Computed values

| Formula | Symmetry | System | Functional | Remark | Result |
|---|---|---|---|---|---|
| bare AlN(10-10) | - | ordered monolayer of the sulfonic acid C6H6O3S (R-SO3H → RSO3* + H*, R = phenyl, H* on a surface anion), 3.24 molecules per nm², 1 per cell | optB88-vdW on rev-vdW-DF2 geometries | not checked against measurements | reaction energy per molecule relative to the uncoated surface and gas-phase molecules (negative = favorable) -5.42 eV |
| reactant complex of the gas-phase oxidative addition NbCp(CO)3 + SiH2Cl2 → NbH(SiHCl2)Cp(CO)3 | - | S = 0 | r2SCAN-D4//ωB97X-D3(BJ) | not checked against measurements | enthalpy relative to the separated reactants at 298 K -61.5 kJ mol⁻¹ |
| 3C-carborundum | - | complex formed by B replacing Si and a C-on-Si antisite, 3C polytype, charge 0, spin 1/2, about Cs symmetry, nucleus: C with 1 C at 1.68 Å and 3 Si at 1.92 to 1.93 Å, 2.55 Å from the atom with the most spin | r2SCAN on HSE06 geometries | - | net spin within the atom's Voronoi cell 0.054 electrons |
| AlMe2(OiPr) adsorbed on bare GaN(10-10) | - | coverage 1.01 per nm², reacted: split into AlC4H10O (on Ga and N) and CH3 (on Ga), 1 Al-C bond opened | RPBE-D3//r2SCAN+rVV10 | not checked against measurements; counts from the monomer, though the vapour can be largely dimers; other products may be lower | adsorption energy with surface reaction, referenced to the gas-phase molecule (exothermic negative) -3.67 eV |
| zincblende indium monophosphide | - | P-on-In antisite, charge +1, spin 1/2, about C3v symmetry, nucleus: In with 4 P at 2.54 to 2.65 Å, 4.8 Å from the atom with the most spin, mean of 6 alike | r2SCAN on HSE06 geometries | its structure isn't quite that of the measured centre; the isotropic part lacks core polarization; in a test radical the isotropic part was over 25% off the all-electron value | isotropic part of the ¹¹⁵In hyperfine interaction -14.0 MHz; ¹¹⁵In dipolar hyperfine coupling T (A∥ = A_iso + 2T) -1.13 MHz |
| the reaction MoBr4* → MoBr3* + Br* on Mo(110) precovered with 3.6 C2H5 per nm² | - | 1.12 nm² cell | RPBE//rev-vdW-DF2 | the saddle has no imaginary mode on a rigid slab; the clean surface's value is doubtful; an earlier saddle may be higher; further bonds break past the saddle | TS energy shift, covered minus clean surface, gas-referenced 2.16 eV |
| amorphous gallium zinc oxide with an atomic Ga:Zn ratio of 2:1 | - | O atom (bonded to 2 Ga and 2 Zn at 1.89 to 2.49 Å), sample 7, generated by quenching, no defect introduced | LAK on r2SCAN geometries | such values missed their lab check; a learned potential made the glass | ¹⁷O quadrupole coupling constant (C_Q) 3.50 MHz |
| the gas-phase abstraction Hf(N(CH3)2)3Cp + H → Hf(CH3NCH2)(N(CH3)2)2Cp + H2 | - | - | r2SCAN-D4//ωB97X-D3(BJ) | the same calculation in ωB97M-V missed its lab check on transition metals' reaction enthalpies | Δ_rH(298 K) -77.2 kJ mol⁻¹ |
| interstitial H near the interface of nitrided SiO2 on Si(110) | - | on the a-SiO2 side, 5.1 Å from interface 2, bonds: 1 O at charge +1, 1 Si at charge -1 | HSE06 | one site in one model; this method missed its lab check | Fermi contact coupling of 1H at the atom carrying the most spin, charge state 0 1455.8 MHz |
| reaction Ru(cymene)(chd)* + O* → Ru(cyclo[C(C(CH3)2)CHCHC(CH3)CHCH])(chd)* + OH* on Ru(0001) precovered with 7.5 O per nm² | - | 1.59 nm² cell, chd: 1,3-cyclohexadiene, cymene: p-cymene | rev-vdW-DF2 | this method missed its lab check on clean surfaces' barriers; includes a transfer of charge that depends on the cell, and is probably overstated | ΔE‡ from the separately adsorbed reactants 0.85 eV |
| amorphous indium gallium zinc oxide with an atomic ratio of In:Ga:Zn = 3:2:1 | - | O atom (bonded to 2 In and 2 Ga; 3.22 Å from the defect) at interstitial H (charge -1; as H on metal; nearest metals Zn at 1.7 Å, Zn at 1.8 Å, Ga at 3.1 Å, Zn at 3.1 Å and Ga at 3.2 Å) | r²SCAN | not checked against measurements; a learned potential made the glass; usually not the lowest form at this charge; without the cell's charged background, about 0.2 eV higher per unit of positive charge; with the core hole its sign may differ | initial-state O 1s core-level binding energy shift relative to the O average in the defect-free film 1.29 eV; initial-state O 1s core-level binding energy shift relative to the same atom in the defect-free structure -0.07 eV |
| amorphous indium gallium oxide with an atomic In:Ga ratio of 1:1 | - | O atom (bonded to 2 In and 1 Ga; 2.59 Å from the defect) at an O vacancy holding one H (charge -1; as H on metal; the missing O was bonded to 2 In and 2 Ga; nearest metals Ga at 1.9 Å, In at 2.1 Å, In at 2.2 Å, Ga at 2.3 Å and Ga at 3.6 Å) | r²SCAN | not checked against measurements; a learned potential made the glass; metals trap two of the electrons, and in HSE06 such forms are almost never as stable as charge +1; without the cell's charged background, about 0.2 eV higher per unit of positive charge; with the core hole its sign may differ | initial-state O 1s core-level binding energy shift relative to the O average in the defect-free film -0.56 eV; initial-state O 1s core-level binding energy shift relative to the same atom in the defect-free structure -0.10 eV |
| bare β-Ga2O3(010) | - | ordered monolayer of the sulfonic acid C12H26O3S (R-SO3H → RSO3* + H*, R = dodecyl, H* on a surface anion), 2.91 molecules per nm², 2 per cell | r2SCAN+rVV10 on rev-vdW-DF2 geometries | this kind of calculation missed its lab check; such changes were mostly too negative | ΔΦ (vacuum level shift, no band bending) -0.44 eV |
| otherwise clean Ge (001)-2×1 surface with −3.0% in-plane lattice strain | - | reaction SiH2Cl* → SiH2* + Cl* (decomposition of an adsorbed fragment; the group's Cl moves to a surface Ge atom that is three or more bonds from its site, and its Si atom bonds to a surface Ge atom that is two bonds from its site) at the two atoms of one dimer (Ge-SiH2Cl and Ge-Cl), 2.41 nm² simulation cell | r2SCAN+rVV10 | other bonds change too; the reference surface relaxed to a lower form | d(Cl–Ge) at the TS (bond formed) 2.46 Å; d(Si–Ge) at the TS (bond formed) 2.87 Å; transition-state interatomic distance of the Si–Cl bond broken in the reaction 2.46 Å; minimum possible magnitude of the imaginary frequency at the saddle point 164 1/cm |
| O-site F dopant in a-InGaZnO4 | - | on a host O site, original nearest neighbours Ga (1.89 Å), Ga (1.89 Å) and In (2.20 Å) | r²SCAN | a learned potential made the glass; not checked against measurements; one site in one model; includes a lasting rearrangement of the glass | Fermi level, counted upwards from the conduction band minimum, at which the ion takes two electrons and parts into a neutral O vacancy and a distant ion (charge +1) 0.98 eV |
| bixbyite diindium trioxide | - | complex formed by Mo replacing In and N replacing O, charge +1, spin 1/2, on the In site with 6 O at a mean 2.19 Å, about C1 symmetry, nucleus: O with 1 Mo at 2.00 Å and 3 In at 2.27 Å, 2.0 Å from the atom with the most spin | r2SCAN on HSE06 geometries | in a test radical the isotropic part was over 25% off the all-electron value | isotropic ¹⁷O HFCC -7.92 MHz; ¹⁷O dipolar hyperfine coupling T (A∥ = a_iso + 2T) -5.85 MHz |
| a-Si3N4 surface (4.3 NH2 nm⁻², 4.3 NH nm⁻²) | - | band of the symmetric N-H stretch of weakly hydrogen-bonded NH2 bonded to Hf and Si (mixed with the symmetric N-H stretch of weakly hydrogen-bonded NH2 bonded to Si; one mode per cell) at the reacting site after the step N-H* + HfCl4 → N-HfCl3* + HCl, slab model with a cell area of 1.2 nm² | rev-vdW-DF2 | not checked against measurements; one small patch, and a learned potential made the glass; the product may have lower forms | absolute IR intensity A per cell (E-field perpendicular to the surface) 1.1 km/mol |
| argutite (germanium(IV) oxide) | - | complex formed by As replacing Ge and a H interstitial defect, charge 0, C1 symmetry, local vibrational mode: the 2nd highest of 2, a bend or wag of H across its bond to O | RPBE at r2SCAN's lattice | - | wave number within the harmonic approximation 1282 1/cm |
| ordered ZnSe0.25S0.75 | P-43m | Nb replacing Zn, alloy with ordered site occupancies | DD-RSH-CAM | - | FWHM at 300 K of the luminescence from electron capture by a centre of charge +2 0.36 eV |
| ZnTe | F-43m | Er on Zn's site, with chemical potentials relative to the elements of 0 eV for Er and 0 eV for Zn | r2SCAN+rVV10 with HSE06 band edges | the guest's 4f shell is frozen; not checked against measurements | defect formation energy at the valence band maximum (q = +1) -1.97 eV; defect formation energy at the valence band maximum (q = -1) 2.04 eV; defect formation energy at the valence band maximum (q = -2) 4.79 eV; defect formation energy at the valence band maximum (q = -3) 7.40 eV; defect formation energy at mid-gap -0.81 eV |
| α-cristobalite SiO2(101) surface with 4.9 single silanol groups per nm² | - | C atom (in C8H17N2Ni; bonded to H, N and 2 C; C-N 1.47 Å, C-C 1.52 to 1.53 Å) of the adsorbed product of the step O-H* + Ni(iPr-amd)2 → O-Ni(iPr-amd)* + HiPr-amd (iPr-amd = N,N'-diisopropylacetamidinato), surface coverage 0.61 nm⁻² | r2SCAN ΔSCF on r2SCAN+rVV10 geometries | not checked against measurements; the product may have lower forms | C 1s BE shift from C with 4 bonded H neighbors in CH4 vapor 0.51 eV; initial-state term of ΔE_B(C 1s) relative to C attached to 4 H in CH4 gas 2.32 eV; electronic relaxation part of the carbon 1s XPS shift, referenced to C attached to 4 H in CH4 vapour -1.81 eV |
| H transfer from adsorbed SiHCH3 to the Si/Ti-terminated C54-TiSi2(131) surface (unit cell with a < b < c) to give SiCH3* and H* | - | - | optB88-vdW//rev-vdW-DF2 | not checked against measurements | ΔE_rxn (species adsorbed separately) 0.09 eV |
| the transition state of the gas-phase ligand exchange Co(CH2CHCH2)(CO)3 + SiCl4 → CoCl(CO)3 + SiCl3CH2CHCH2 | - | triplet path, step 2 of 2 | ωB97X-D3(BJ) | - | interatomic distance R(Co-C) for the bond cleaved during the reaction 2.56 Å; Mayer bond order of the Co–C bond broken in the reaction 0.44; interatomic distance R(Si-Cl) for the bond cleaved during the reaction 2.32 Å; Mayer bond order of the Si–Cl bond broken in the reaction 0.69; Co–Cl separation for the bond created by the reaction 2.47 Å; bond order (Mayer) of the Co–Cl bond formed on going from reactants to products 0.44 |
| amorphous indium gallium oxide with an atomic In:Ga ratio of 1:5 | - | In atom (bonded to 6 O at 2.05 to 2.48 Å), sample 6, generated by quenching, no defect introduced | LAK on r2SCAN geometries | such values missed their lab check, which had only other elements; a learned potential made the glass | indium-115 quadrupolar coupling C_Q -234 MHz |
| ZrO2 (polar orthorhombic, No. 29) doped with Sc and V on 3.12% and 3.12% of the cation sites respectively | - | zero stress, single Zr30ScVO64 SQS, homogeneous polarization switching via the tetragonal phase | r2SCAN+rVV10 | this method missed its lab check; probably an upper bound; real films switch at far lower fields | forward intrinsic coercive field (maximum-slope estimate from the switching path) 8.7 MV/cm; backward intrinsic coercive field (maximum-slope estimate from the switching path) 8.6 MV/cm |
| the reaction Ir(acac)(CO)2* → Ir(acac)(CO)* + CO* on Ir(211) precovered with 5.5 H per nm² | - | 1.82 nm² cell, acac: acetylacetonate | harmonic transition-state theory on optB88-vdW//rev-vdW-DF2 | the same calculation in rev-vdW-DF2 missed its lab check on clean surfaces' barriers; an adsorbed state may be short-lived; may be too fast, as any rise to the separated fragments isn't counted | log₁₀ of the forward rate constant k_f (s⁻¹) at 200 °C 12.7; log₁₀ of the forward rate constant k_f (s⁻¹) at 300 °C 12.7; log₁₀ of the forward rate constant k_f (s⁻¹) at 400 °C 12.7 |
| RuCl4 on Ru/Si-terminated CsCl-type RuSi(110) precovered with 6.2 Cl atoms per square nanometre | - | periodic surface cell of 0.97 square nanometres | r2SCAN+rVV10//rev-vdW-DF2 | the same calculation in rev-vdW-DF2 missed its lab check on clean surfaces; the surface itself rearranges; the layer rearranges into a higher form than its reference, and a lower one may exist; an adsorbed state may be short-lived; the search may have missed a lower arrangement of the layer; may be bound too weakly, as this method favours another spin | E_ad (negative = bound) -2.21 eV; ΔΔE_ads vs. clean surface (positive = weaker binding) 2.39 eV |
| magnesium monoxide | Fm-3m | complex formed by Li replacing Mg and N replacing O, charge -1, spin 1/2, about C4v symmetry, nucleus: O with 5 Mg at 2.04 to 2.08 Å and 1 Li at 2.17 Å, 3.03 Å from the atom with the most spin, mean of 4 alike | HSE06 | - | isotropic ¹⁷O HFCC -4.50 MHz; ¹⁷O dipolar hyperfine coupling T (A∥ = a_iso + 2T) -2.73 MHz; e²qQ/h for ¹⁷O 0.48 MHz; asymmetry parameter of the electric-field-gradient (EFG) tensor 0.08; net spin within the atom's Voronoi cell 0.014 electrons; local s-channel spin population (PAW-sphere projection) 0.001 electrons |
| Zn2SnO4 | P4122 | Ti on Sn's site | r2SCAN with HSE06 band edges | this method missed its lab check | single stable charge state of the dopant 0.00 e |
| amorphous indium gallium zinc oxide with an atomic ratio of In:Ga:Zn = 5:1:6 | - | O atom (bonded to 1 In and 3 Zn; 2.68 Å from the defect) at interstitial H (charge +1; as a hydroxyl; nearest metals In at 2.6 Å, In at 2.6 Å, Zn at 2.7 Å, Zn at 2.7 Å and In at 3.0 Å) | r²SCAN | such values missed their lab check; a learned potential made the glass | ¹⁷O quadrupole coupling constant (C_Q) -2.21 MHz; EFG tensor asymmetry 0.62 |
| niobium at the Σ3 (112)[1-10] symmetric tilt grain boundary in fcc rhodium | - | Rh-site substitution at the loosest site, GB area per solute 0.71 nm² | r²SCAN | this method missed its lab check | energy change on moving the solute from a substitutional site in bulk Rh to the segregation site 0.08 eV |
| ordered Hf0.5Zr0.5O2 | P21 | C replacing Hf, alloy with ordered site occupancies | HSE06 | this charge state isn't settled | nearest-neighbour C–O distance, charge state +4 1.26 Å; C dopant offset from the lattice site at q = +4 1.31 Å |